DFT results

otherwise Cl-saturated Ge(001)(2×1), reaction GeH4(g) → GeH3* + H* (dissociative adsorption) at the two atoms of one dimer (bare Ge and bare Ge), periodic surface cell, 2.56 nm² / rev-vdW-DF2//r²SCAN+rVV10 (remark: r2SCAN+rVV10 missed its lab check on barriers; other bonds change too; the product isn't quite the equation's) / reverse activation energy 0.42 eV